First-principles data

A two-dimensional crystal of Al2SeS was studied in PW91 (remark: doubtful), where its CBM depth below vacuum equals 4.0 eV. A two-dimensional crystal of WSSe (+1.2% equibiaxial in-plane strain) was studied in DFT-PBE (remark: doubtful), where its CBM depth below vacuum equals 4.2 eV. Within hybrid DFT (HSE06), a sheet of CaCdCl4 (+3% uniaxial strain in its plane, at right angles to a shortest lattice vector, other dimensions held) is found to have a CBM depth below vacuum of 3.6 eV. A sheet of Sb2Se3 was studied in DFT-PBEsol, where its CBM depth below vacuum equals 4.5 eV. Within revPBE, a sheet of GeSb2Te4 (remark: doubtful) is found to have a CBM depth below vacuum of 4.8 eV. Within DFT-PBEsol, a two-dimensional crystal of As4Se3S3 (+2% uniaxial strain along the shortest lattice vector) (remark: doubtful: it relaxed to a cell whose proportions differ from the given one's by over 8%) is found to have a CBM depth below vacuum of 3.7 eV. A two-dimensional crystal of HgI2 was studied in DFT-PBEsol, where its CBM depth below vacuum equals 4.7 eV. A two-dimensional crystal of AsSbSTe2 (+3.2% equibiaxial in-plane strain) was studied in r2SCAN+D3(BJ) (remark: doubtful), where its CBM depth below vacuum equals 5.2 eV. Within HSE06@PBE, a sheet of W2MoSe6 is found to have a CBM depth below vacuum of 3.2 eV. Within LAK, a two-dimensional crystal of GeSSe (remark: doubtful) is found to have a CBM depth below vacuum of 5.8 eV. A two-dimensional crystal of MoTe2 was studied in rSCAN, where its CBM depth below vacuum equals 4.0 eV. Within HSE06@PBE, a two-dimensional crystal of WMoSe4 (+2.4% uniaxial strain along the shortest lattice vector) is found to have a CBM depth below vacuum of 3.4 eV. A two-dimensional crystal of HSnPO3 (uniaxial strain of +2.25% in the sheet plane, transverse to the shortest primitive vector, no Poisson relaxation) was studied in DFT-PBEsol, where its CBM depth below vacuum equals 2.0 eV. A two-dimensional crystal of MnBi2Te4 was studied in hybrid DFT (HSE06), where its CBM depth below vacuum equals 3.8 eV. Within DFT-PBE, a two-dimensional crystal of WMoTe4 (in-plane uniaxial ε = -0.75%, ⊥ shortest lattice translation) is found to have a CBM depth below vacuum of 3.6 eV. A two-dimensional crystal of Hf3S5Te (+6% equibiaxial in-plane strain) was studied in DFT (r2SCAN) (remark: doubtful), where its CBM depth below vacuum equals 4.8 eV.